{"formula": "BaAlInPo4", "sg": "P422", "xc": "WC", "remark": "doubtful: it includes the strain energy of another functional's geometry", "total energy with respect to the I222-ordered phase [meV per atom]": 1.814}